First-principles data

crystal  symmetry  case  method  remark  result  experiment
Sb2O2S  P21/m  -  r2SCAN+D3(BJ)  -  lattice constant a 5.672 angstrom; b-axis lattice constant 3.468 angstrom; c lattice constant 11.00 angstrom; theoretical density 4.804 g cm⁻³; mean nearest-neighbor separation 2.092 angstrom; lattice parameter β (conventional cell) 100.8 degrees  -
NaAlSiSe4  I-4  -  r²SCAN  -  volume 26 A^3/atom  -
211 MAX phase V2AlC  -  (11-20) biaxial strain, ε = -0.5%  TM  -  N(E) within ~0.2 eV of E_F 0.547 states/eV per atom; strain energy 0.759 meV per atom; mean in-plane stress (negative in compression) -1.694 GPa  -
sodium indium selenide NaInSe2  P-6m2  -  LDA  -  ΔE_f -0.5 eV atom⁻¹  -
K2NiF4-type Ca2SiO4  -  (100) biaxial strain, ε = +2%  PBE0  -  computed E_gap 6.8 eV  -
ordered AlP0.75As0.25  P-4m2  (001) biaxial strain, ε = +2%  GFN1-xTB (tight binding)  -  volume 22 A^3/atom  -
Ca-Sn compound CaSn  Cmcm  -  PET-OMAD-S (machine-learned potential)  -  incompressibility 38 GPa  -
Sc-Hf-Cu compound ScHf2Cu3  P4/mmm  in the ScHf2Rh3 lattice  LDA  -  N(E) within ~0.2 eV of E_F 1.110 states/eV per atom  -
Ba4B2O6BrCl  P3m1  -  MACE-MPA-0 (machine-learned potential)  -  incompressibility 40 GPa  -
magnesium aluminum selenide MgAl2Se4  I-42m  -  GGA-PBEsol  -  incompressibility 39 GPa  -
Sc2SiGe  Amm2  +3.38% shear strain between [010] and [001]  GGA-PBEsol  without LO-TO splitting  highest optical phonon frequency at Γ 340 1/cm  -
cesium rubidium calcium chloride CsRbCaCl4  I4mm  +2.4% biaxial strain in (001), no Poisson relaxation  GGA-PBEsol  without LO-TO splitting  highest optical phonon frequency at Γ 244 1/cm  -
ordered Si0.5Ge0.25Sn0.25  Fmm2  at 3 GPa  WC  -  computed E_gap 0.0 eV  -
V-Ru compound VRu2  Immm  +1.6% biaxial strain in (100), no Poisson relaxation  WC  -  N(E) within ~0.2 eV of E_F 1.463 states/eV per atom; ⟨v_F⟩ 3.105 10⁵ m/s  -
Al2InBNP3  Cm  -  MACE-MPA-0 (machine-learned potential)  -  ΔE_f -0.3 eV atom⁻¹  -
Ti-Ta-Cu compound TiTaCu2  P-6m2  -  GGA-PBEsol  -  incompressibility 151 GPa  -
CsBrF  I4/mmm  -  r²SCAN  without LO-TO splitting  highest optical phonon frequency at Γ 275 1/cm  -
iridium nickel silicide IrNiSi4  P4/mmm  -  GGA-PBEsol  -  N(E) within ~0.2 eV of E_F 0.191 states/eV per atom; Hill shear modulus 54.00 GPa; Hill-averaged Young's modulus 147.4 GPa; elastic stiffness coefficient c11 264.4 GPa; elastic stiffness coefficient c12 109.6 GPa; elastic stiffness coefficient c13 161.9 GPa  -
Hf-W compound Hf2W3  R-3m  -  PET-OMAD-S (machine-learned potential)  -  lowest zone-centre optic mode frequency (negative when imaginary) 115.5 1/cm  -
Be2PN3  Cmc21  -0.75% [001] uniaxial strain  r²SCAN  -  volume 8 A^3/atom  -
BeO  P42/mnm  -0.5% uniaxial strain along [001]  r²SCAN  -  mean transverse strain ε_trans 0.118 %  -
ordered GaP0.6As0.4  Cm  at 1 GPa  GGA-PBEsol  -  computed smallest valence-to-conduction band gap at the same k-point 1.279 eV  GaP0.6As0.4 (alloy, F-43m): smallest direct gap = 2.16 eV (polycrystal, 1e+17 carriers per cm³, 300 K, electroreflectance)
Lu2O3  C2/m  -  HSE  -  computed E_gap 5.5 eV  Lu2O3 (cubic, Ia-3): band gap = 5.8 eV
Pb2Fe2OS2F2  I4/mmm  at 6 GPa  LDA  -  net spin moment 0.9 Bohr magnetons per atom  -
La-Pt-Zn compound LaPt2Zn3  P6/mmm  -  r²SCAN  -  N(E) within ~0.2 eV of E_F 0.418 states/eV per atom; direction-averaged Drude plasma frequency 5.937 eV; ab-plane unscreened plasma frequency 4.231 eV; bare c-axis plasma frequency ω_p,c 8.362 eV; product of resistivity and electron mean free path, averaged over directions 11.53 10⁻¹⁶ Ω m²; ρλ perpendicular to the c-axis 19.70 10⁻¹⁶ Ω m²  -
ordered AgAl0.5Ga0.5S2  I-4  -  r²SCAN  -  directionally averaged hole effective mass (harmonic mean) 0.758 m_0; highest zone-center phonon frequency of the computed cell 433.2 1/cm; mixing enthalpy with respect to I-42d AgGaS2 and I-42d AgAlS2 1.268 meV per atom  -
calcium magnesium selenide CaMgSe2  R-3m  -  PET-OMAD-S (machine-learned potential)  -  elastic stiffness coefficient c44 38.27 GPa; ν (Hill average) 0.230; speed of sound (longitudinal, polycrystalline) 4.944 km/s; aggregate shear-wave velocity V_S 2.927 km/s; Debye temperature from elastic constants 341.4 K  -
potassium silver zirconium fluoride KAgZrF6  P312  at 10 GPa  SCAN+rVV10  -  volume 14 A^3/atom  -
ordered Mg0.25Zn0.75Se  Pm  -  r2SCAN+D3(BJ)-ATM  -  CBM effective mass 0.15 m_0  -
B31 NiSi  -  +2% biaxial strain in (100), no Poisson relaxation  r²SCAN  doubtful  N(E) within ~0.2 eV of E_F 0.254 states/eV per atom  -
AsSeO  I4/mmm  -  GGA-PBEsol  -  volume 16 A^3/atom  -
La-Pt-Zn compound LaPt4Zn  P-6m2  -  GGA-PBEsol  -  elastic stiffness coefficient c33 332.4 GPa; elastic stiffness coefficient c44 38.65 GPa; direction-averaged Drude plasma frequency 3.931 eV; ab-plane unscreened plasma frequency 3.527 eV; bare c-axis plasma frequency ω_p,c 4.634 eV; product of resistivity and electron mean free path, averaged over directions 13.21 10⁻¹⁶ Ω m²  -